Simulation summary

B2 CoFe (Pm-3m, cubic) / DFT (PBEsol) / DOS within ~0.2 eV of E_F: 0.792 states/eV per atom / Fermi-surface average of v_F: 3.340 10⁵ m/s / near-E_F spin polarization: -63.47 % / highest spin moment of any atom: 2.725 Bohr magnetons [measured: ordered moment = 2.9 μB (for Fe, ordered alloy, neutron diffraction and magnetometer)]